At the transition-state theory on r2SCAN+rVV10 level, MoCl5 adsorbed on a full inhibitor layer of HCOOH (bound by HCOOH → CHO2* + ½ H2; 7.2 per nm²), less one molecule per cell, on bare Mo(110) (1.54 nm² cell, gas at 10 Pa) (remark: not checked against measurements; with estimated vibrations) shows a log10(equilibrium coverage) of the molecularly adsorbed species at 400 °C, as a fraction of sites and with reactions neglected of 0.0.
At the transition-state theory on optB88-vdW//r2SCAN+rVV10 level, dichlorobis(cyclopentadienyl)hafnium adsorbed on amorphous SiO₂ film surface with an areal OH density of 4.1/nm² (1.45 nm² supercell, gas pressure 10 Pa) (remark: not checked against measurements; one patch of a glass that a learned potential made; the reference surface relaxed to a lower form; the slab has a lower form) shows a log10(equilibrium coverage) of the molecularly adsorbed species at 250 °C, as a fraction of sites and with reactions neglected of -0.4.
According to transition-state theory on r2SCAN+rVV10, tetrakis(dimethylamido)hafnium adsorbed on bare NiAl(110) (0.92 nm² cell, gas at 10 Pa) (remark: not checked against measurements; crowded by its periodic images) has a log10(equilibrium coverage) of the molecularly adsorbed species at 250 °C, as a fraction of sites and with reactions neglected of 0.0.
According to transition-state theory on rev-vdW-DF2//r2SCAN+rVV10, MoCl5 adsorbed on a full inhibitor layer of trimethoxy(phenyl)silane (bound by SiPh(OMe)3 → SiC9H13O3* + ½ H2; 1.3 per nm²) on bare tungsten(110) (1.48 nm² supercell, gas pressure 10 Pa) (remark: not checked against measurements; with estimated vibrations) has a log10(equilibrium coverage) of the molecularly adsorbed species at 400 °C, as a fraction of sites and with reactions neglected of 0.0.
According to transition-state theory on optB88-vdW//r2SCAN+rVV10, MoCl5 adsorbed on a full inhibitor layer of 1,3-dimethylimidazol-2-ylidene (bound by IMe → C5H7N2* + ½ H2; 3.4 per nm²) on clean TiN (100) facet (1.78 nm² supercell, gas pressure 10 Pa) (remark: not checked against measurements; with estimated vibrations) has a log10(equilibrium coverage) of the molecularly adsorbed species at 400 °C, as a fraction of sites and with reactions neglected of 0.0.
According to transition-state theory on optB88-vdW//r2SCAN+rVV10, tetrakis(dimethylamido)hafnium adsorbed on a full inhibitor layer of butyltrihydroxysilane (bound by Si(nBu)(OH)3 + NH2* → SiC4H11O3* + NH3; 3.4 per nm²), less one molecule per cell, on amorphous Si₃N₄ with surface densities of 4.3 NH₂ and 4.3 NH per nm² (1.16 nm² supercell, gas pressure 10 Pa) (remark: not checked against measurements; one patch of a glass that a learned potential made; the reference layer relaxed to a lower form; the slab has a lower form; with estimated vibrations) has a log10(equilibrium coverage) of the molecularly adsorbed species at 250 °C, as a fraction of sites and with reactions neglected of -0.3.
At the transition-state theory on HSE06-D3(BJ)//r2SCAN+rVV10 level, Ge2H6 adsorbed on unpassivated, adsorbate-free p(2x2) Si(100) with asymmetric surface dimers (1.18 nm² supercell, gas pressure 10 Pa) (remark: not checked against measurements) shows a log10(equilibrium coverage) of the molecularly adsorbed species at 250 °C, as a fraction of sites and with reactions neglected of -3.8.
At the transition-state theory on r2SCAN+rVV10 level, tetrakis(dimethylamido)hafnium adsorbed on a full inhibitor layer of ethanol (bound by EtOH + OH* → C2H5O* + H2O; 3.4 per nm²), less one molecule per cell, on amorphous MoO₃ slab with a surface OH density of 4.1 per nm², modeling the native oxide on molybdenum (1.46 nm² supercell, gas pressure 10 Pa) (remark: not checked against measurements; a structure isn't fully relaxed; one patch of a glass that a learned potential made; with estimated vibrations) shows a log10(equilibrium coverage) of the molecularly adsorbed species at 250 °C, as a fraction of sites and with reactions neglected of 0.0.
At the transition-state theory on optB88-vdW//r2SCAN+rVV10 level, butyltrihydroxysilane adsorbed on amorphous Al2O3 with 7.2 OH per nm² (1.11 nm² cell, gas at 10 Pa) (remark: not checked against measurements; one patch of a glass that a learned potential made; the slab has a lower form) shows a log10(equilibrium coverage) of the molecularly adsorbed species at 250 °C, as a fraction of sites and with reactions neglected of 0.0.
According to transition-state theory on HSE06-D3(BJ)//r2SCAN+rVV10, MoCl5 adsorbed on a full inhibitor layer of (dimethylamino)trimethylsilane (bound by SiMe3(NMe2) → SiC3H9* + C2H6N*; 0.8 per nm²) on pristine amorphous HfO₂ (1.19 nm² supercell, gas pressure 10 Pa) (remark: not checked against measurements; one patch of a glass that a learned potential made; with estimated vibrations) has a log10(equilibrium coverage) of the molecularly adsorbed species at 400 °C, as a fraction of sites and with reactions neglected of 0.0.
At the transition-state theory on r2SCAN+rVV10 level, bis(tert-butylimido)bis(dimethylamido)molybdenum adsorbed on bare copper(111) (1.48 nm² supercell, gas pressure 10 Pa) shows a log10(equilibrium coverage) of the molecularly adsorbed species at 250 °C, as a fraction of sites and with reactions neglected of -0.4.
According to transition-state theory on r2SCAN+rVV10, (cyclopentadienyl)tris(dimethylamido)hafnium adsorbed on hydroxylated m-ZrO₂(1̄11) slab carrying 4.5 bridging OH per nm² (1.33 nm² supercell, gas pressure 10 Pa) (remark: not checked against measurements; a lower, reacted state exists; includes a rearrangement of the surface) has a log10(equilibrium coverage) of the molecularly adsorbed species at 250 °C, as a fraction of sites and with reactions neglected of -7.1.
At the transition-state theory on optB88-vdW//r2SCAN+rVV10 level, TiCl4 adsorbed on amorphous TiO₂ film surface with an areal OH density of 4.1/nm² (1.46 nm² supercell, gas pressure 10 Pa) (remark: not checked against measurements; one patch of a glass that a learned potential made; the adsorbed molecule has a nearly broken bond) shows a log10(equilibrium coverage) of the molecularly adsorbed species at 250 °C, as a fraction of sites and with reactions neglected of -0.9.
According to transition-state theory on optB88-vdW//r2SCAN+rVV10, MoCl5 adsorbed on a full inhibitor layer of acetic acid (bound by AcOH + OH* → C2H3O2* + H2O; 3.9 per nm²), less one molecule per cell, on amorphous Ta₂O₅ film surface with an areal OH density of 4.7/nm² (1.27 nm² supercell, gas pressure 10 Pa) (remark: not checked against measurements; one patch of a glass that a learned potential made; the slab has a lower form; with estimated vibrations) has a log10(equilibrium coverage) of the molecularly adsorbed species at 400 °C, as a fraction of sites and with reactions neglected of -0.5.
At the transition-state theory on rev-vdW-DF2//r2SCAN+rVV10 level, (1-ethyl-1,4-cyclohexadiene)(ethylbenzene)ruthenium adsorbed on a full inhibitor layer of acetylacetone (enol) (bound by Hacac → C5H7O2* + ½ H2; 2.5 per nm²), less one molecule per cell, on bare ruthenium(0001) (1.57 nm² supercell, gas pressure 10 Pa) (remark: not checked against measurements; with estimated vibrations) shows a log10(equilibrium coverage) of the molecularly adsorbed species at 250 °C, as a fraction of sites and with reactions neglected of -6.2.
According to transition-state theory on ωB97M-V//r2SCAN+rVV10, butanethiol adsorbed on H-terminated Si₀.₅Ge₀.₅(100)-(2×1) (one H per dimer atom) (1.22 nm² supercell, gas pressure 10 Pa) (remark: not checked against measurements; one random arrangement of the alloy) has a log10(equilibrium coverage) of the molecularly adsorbed species at 250 °C, as a fraction of sites and with reactions neglected of -8.6.
According to transition-state theory on r2SCAN+rVV10, MoO2Cl2 adsorbed on bare cobalt(0001) (0.84 nm² supercell, gas pressure 10 Pa) has a log10(equilibrium coverage) of the molecularly adsorbed species at 250 °C, as a fraction of sites and with reactions neglected of 0.0.